We ran r2SCAN meta-GGA on RhScCa in P4/nmm, #129 and found that its quadrupole coupling size (Sc) is 4.13 MHz and its highest NQR line (Sc) is 0.886 MHz.